{"formula": "β-Si3N4(0001) (6.0 OH/nm², 6.0 NH/nm²)", "case": "N atom (in C6H18HfN3; bonded to 2 C and Hf; one of 3 alike) of the adsorbed product of the step O-H* + Hf(NMe2)4 → O-Hf(NMe2)3* + HNMe2, θ = 0.67 nm⁻²", "xc": "PBEsol ΔSCF on r²SCAN+rVV10 geometries", "remark": "not checked against measurements; the surface is metastable, as it has a lower form; the product may have lower forms", "ΔEB(N 1s) vs. N bonded to 2 C and 1 Hf in Hf(NMe2)4(g) [eV]": 0.31}
{"formula": "removal of one neutral oxygen atom from gaseous MoO2Br2⁻ to leave MoOBr2⁻", "xc": "ωB97M-V//ωB97X-D3(BJ)", "remark": "not checked against measurements; unsure, as CCSD(T) disagrees", "ΔE of dissociation at 0 K [eV]": 6.31}
{"formula": "4H-SiC", "case": "phosphorus on the carbon site paired with phosphorus on the silicon site, 4H polytype, charge 0, on the C site with 4 Si at 1.88 to 1.90 Å and the Si site with 4 C at 1.88 to 1.89 Å, atom: P with 3 C at 1.81 to 1.82 Å, 1 P at 2.40 Å and 3 Si at 2.54 to 2.55 Å, part of the defect", "xc": "HSE06 ΔSCF on r²SCAN geometries", "remark": "such values missed their lab check, which had only other elements", "P 2p core-level binding energy shift relative to substitutional P on the Si site in charge state +1 [eV]": -2.10}
{"formula": "otherwise H-passivated (110) surface of Si", "case": "band of the Si-Cl stretch of Cl bonded to Si (mixed with the motion of the slab's own bonds; one mode per cell) at the reacting site before the step Cl* + H* → HCl(g) (at two bonded surface atoms (Si-Cl and Si-H)), cell area 1.3 nm²", "xc": "r²SCAN+rVV10", "harmonic vibrational frequency [1/cm]": 509, "harmonic vibrational frequency upon H-to-D isotopic substitution [1/cm]": 524}
{"formula": "Al(C2H5)F_ads → Al(C2H5)_ads + F_ads on aluminum-terminated Al3Ti(110)", "xc": "rev-vdW-DF2", "TS Al···F distance (bond cleavage) [Å]": 2.69, "ν‡ (magnitude of the imaginary frequency, fixed slab) [1/cm]": 90, "net charge on the adsorbate at the saddle point (Bader partitioning) [e]": -0.95, "ΔZPE‡ (forward) [eV]": -0.01}
{"formula": "oxygen vacancy in amorphous In–Ga–O (In:Ga = 1:5)", "case": "model 4 (180 atoms/cell), Fermi level at EC, reservoir ½O2", "xc": "r²SCAN", "remark": "a learned potential made the glass; not checked against measurements; corrected for the glass's own relaxation", "formation energy at the most stable site in charge state +2 [eV]": 2.79}
{"formula": "Pca21-phase Hf0.5Zr0.5O2 doped with 12.5% Al and 6.25% Ge (cation-site basis) and containing 3.12% compensating O vacancies (O-site basis)", "case": "fully relaxed, single Hf13Zr13Al4Ge2O62 SQS", "xc": "r²SCAN+rVV10", "remark": "not checked against measurements; the polar phase is strongly distorted", "a-axis lattice constant [Å]": 5.274, "b-axis lattice constant [Å]": 4.965, "cell parameter c [Å]": 5.055}
{"formula": "bare W(110) surface", "case": "ordered monolayer of the sulfonic acid C10H5F17O3S (R-SO3H → RSO3* + ½ H2, R = 1H,1H,2H,2H-perfluorodecyl)", "xc": "optB88-vdW on rev-vdW-DF2 geometries", "remark": "this kind of calculation missed its lab check", "surface density that minimises the energy per adsorbed molecule (2.36, 2.83 and 3.54 compared) [molecules/nm²]": 3.54}
{"formula": "isolated system of one neutral sulfur atom and one neutral xenon atom", "case": "vs. Ecm, classical scattering on the repulsive part of V(r), lowest state found", "xc": "scalar-relativistic CCSD(T)", "remark": "not checked against measurements", "diffusion cross section at 100 eV [Å²]": 4.76, "diffusion cross section at 300 eV [Å²]": 2.81, "diffusion cross section at 1000 eV [Å²]": 1.38}
{"formula": "fourth transition state in the aqueous cleavage of the Nb-N bond of NbO(OH)2-NHNbO(OH)2 (a cluster model of the oxidised surface of a nitride of Nb) by H3PO4", "case": "3 further explicit waters, etchant at 1 mol/L, a path on which the metal first binds the new group; at this point: Nb-N breaks", "xc": "B3LYP-D4/C-PCM", "Nb(central)–N(leaving) bond length [Å]": 3.201, "absolute value of the imaginary frequency [1/cm]": 66}
{"formula": "OH-terminated SiO2(101) (α-cristobalite, single silanols, 4.9 OH nm⁻²)", "case": "etch step (*O)SiF3 + HBr(g) → *OH + SiBrF3(g) (HBr breaking the last Si-O back bond; once the site has reacted with 2 HF), 1.63 nm² surface cell", "xc": "HSE06-D3(BJ)//r²SCAN+rVV10", "remark": "r2SCAN+rVV10 missed its lab check on barriers; a higher saddle may lie on the way; the saddle covers only a later part of the step; the saddle covers only part of the step", "reverse barrier from the adsorbed products [eV]": 0.91}
{"formula": "C", "sg": "Fd-3m", "case": "Ag on C's site, neutral, 3 unpaired electrons, 1e20 defects/cm³", "xc": "HSE06 (partly with r²SCAN force constants) + T-matrix and Boltzmann transport", "remark": "the same calculation in r2SCAN missed its lab check; leaves out scattering by the defect's spin or reorientation; from a small supercell, whose images affect the defect strongly", "phonon thermal conductivity at room temperature with the defect's mass mismatch but unchanged force constants [W/m·K]": 580, "LTC at room temperature with the defect modelled solely by changes in interatomic force constants [W/m·K]": 893}